First-principles data

PBEsol+DMFT predicts that Sn$_{\mathrm{Fe}}$ (next to 2 Fe and 6 Si) in Fe$_2$Si (P$\bar{3}$m1, #164) (1 in 24) has a largest lasting moment of a d shell in the paramagnet of 2.302 μB and a largest instantaneous moment of a d shell of 2.573 μB. DFT (r2SCAN) gives the (0001) surface of Ta$_4$Nb$_3$ (R$\bar{3}$m, #166) (19.8 Å film) a work function of 3.97 eV.